Simulation summary

DFT (PBEsol) gives the (110) face of MoW8 (space group I4/mmm) (6.7 Å thick film) a mean density of states in a window of roughly ±0.2 eV centred on EF of 0.859 states/eV per atom.
HISS predicts that Zr4HfC5 (space group I4/mmm) has a mean density of states in a window of roughly ±0.2 eV centred on EF of 0.078 states/eV per atom.
HISS+SOC gives a (110)-oriented film of Sn2Ca2AsP (roughly 12 angstroms thick) a mean density of states in a window of roughly ±0.2 eV centred on EF of 0.215 states/eV per atom.
r2SCAN meta-GGA predicts that a two-dimensional crystal of CrTa2S6 (space group C2/m) (1-layer) has a mean density of states in a window of roughly ±0.2 eV centred on EF of 0.270 states/eV per atom, a spin polarization P close to the Fermi level of -47.50 % and a maximum spin magnetic moment on a single atom of 2.657 Bohr magnetons.
r2SCAN meta-GGA gives a sheet of FeTa2S6 (space group C2/m) (2 layers) a mean density of states in a window of roughly ±0.2 eV centred on EF of 0.160 states/eV per atom, a spin polarization P close to the Fermi level of -16.01 % and a maximum spin magnetic moment on a single atom of 2.488 Bohr magnetons.
DFT (PBEsol) predicts that the (110) face of L10 IrTa (8.1 Å thick film) has a mean density of states in a window of roughly ±0.2 eV centred on EF of 0.962 states/eV per atom.
r2SCAN meta-GGA gives a (10-10) film of Y6MnSn2 (about 14 Å thick (on the ordered crystal's own axes)) a mean density of states in a window of roughly ±0.2 eV centred on EF of 0.657 states/eV per atom, a spin polarization P close to the Fermi level of 37.38 % and a maximum spin magnetic moment on a single atom of 3.516 Bohr magnetons.
r2SCAN meta-GGA gives the (001) face of rock-salt chromium(III) nitride (space group Fm-3m) (6.1 Å thick film) (remark: not the ground state) a mean density of states in a window of roughly ±0.2 eV centred on EF of 0.726 states/eV per atom, a spin polarization P close to the Fermi level of 97.21 % and a maximum spin magnetic moment on a single atom of 3.088 Bohr magnetons.
HSE06 hybrid DFT predicts that the (001) surface of TaRh2 (space group I41/amd) (17.9 Å film) has a mean density of states in a window of roughly ±0.2 eV centred on EF of 0.357 states/eV per atom.
HSE06 hybrid DFT gives the (001) face of MoNbSi (space group Pnma) (16.1 Å thick film) a mean density of states in a window of roughly ±0.2 eV centred on EF of 0.592 states/eV per atom.
r2SCAN meta-GGA gives the (111) face of Ga2Mg6N (space group Fm-3m) (14.9 Å thick film) a mean density of states in a window of roughly ±0.2 eV centred on EF of 0.431 states/eV per atom.
DFT (PBEsol) gives the (100) face of Cu2SrAs2 (space group P4/nmm) (6.4 Å thick film) a mean density of states in a window of roughly ±0.2 eV centred on EF of 0.445 states/eV per atom.
DFT-LDA gives the (10-10) face of Ga4Cu2NiSr (space group R-3m) (5.9 Å thick film) a mean density of states in a window of roughly ±0.2 eV centred on EF of 0.420 states/eV per atom.
r2SCAN meta-GGA gives the (100) face of NiRhFeMo (space group I-4m2) (7.3 Å thick film) (remark: doubtful) a mean density of states in a window of roughly ±0.2 eV centred on EF of 0.836 states/eV per atom, a spin polarization P close to the Fermi level of -23.12 % and a maximum spin magnetic moment on a single atom of 3.102 Bohr magnetons.
HSE12 predicts that the (101) face of SnInCu (space group P42/mmc) (10.9 Å thick film) has a mean density of states in a window of roughly ±0.2 eV centred on EF of 0.300 states/eV per atom.
HSE06 hybrid DFT gives the (11-20) face of ZrScPSe (space group R3m) (7.3 Å thick film) a mean density of states in a window of roughly ±0.2 eV centred on EF of 0.382 states/eV per atom.